{"formula": "ThO2", "sg": "Fm-3m", "xc": "DFT (LDA)", "me* [m_0]": 1.58}
{"formula": "4H-ZnS", "sg": "P63mc", "case": "+1.5% biaxial strain in the (0001) plane", "xc": "DFT-r2SCAN", "me* [m_0]": 0.19, "measured": "unstrained ZnS (phase not stated): electron mass = 0.28 m_e (at Γ)"}
{"formula": "CsAgO", "sg": "I4/mmm", "xc": "DFT-r2SCAN", "me* [m_0]": 0.49}
{"formula": "Tl2SrPbI6", "sg": "C2/m", "case": "(001) biaxial strain, ε = -4.5%", "xc": "DFT-r2SCAN", "me* [m_0]": 0.35}
{"formula": "Zn3S2Se", "sg": "I-4m2", "case": "(001) biaxial strain, ε∥ = -1.5%, ε⊥ = 0", "xc": "DFT-r2SCAN", "me* [m_0]": 0.18}
{"formula": "ordered Mg0.5Cd0.5HfO3", "sg": "R3", "xc": "DFT-PBE", "me* [m_0]": 0.45}
{"formula": "ZrSi2O6", "sg": "C222", "xc": "DFT-PBEsol", "me* [m_0]": 0.62}
{"formula": "ordered Sn0.5Si0.5O2", "sg": "F-43m", "xc": "DFT-PBEsol", "me* [m_0]": 0.48}
{"formula": "ordered Ge0.25Si0.75O2", "sg": "P-4m2", "xc": "DFT-PBE", "me* [m_0]": 0.58}
{"formula": "ordered AlSe0.75S0.25", "sg": "P3m1", "xc": "PBEsol+D3", "me* [m_0]": 0.46}
{"formula": "HfGeO4", "sg": "Pmmn", "xc": "SCAN", "me* [m_0]": 0.29}
{"formula": "MgS", "sg": "P63mc", "xc": "WC", "me* [m_0]": 0.24}
{"formula": "InGa4AlN6", "sg": "P3m1", "xc": "DFT-PBEsol", "me* [m_0]": 0.17}
{"formula": "ordered ZnSnP1.5As0.5", "sg": "C2", "xc": "DFT-PBEsol", "me* [m_0]": 0.05}
{"formula": "Cs2RbInF6", "sg": "Fm-3m", "case": "-4.5% [111] uniaxial strain, lateral dimensions fixed", "xc": "PBE+D3(BJ)", "me* [m_0]": 0.51}
{"formula": "WMoS4", "sg": "P-6m2", "case": "-1.5% biaxial strain in the (0001) plane", "xc": "GFN1-xTB (tight binding)", "remark": "doubtful: it relaxed to a cell whose proportions differ from the given one's by over 8%", "me* [m_0]": 0.96}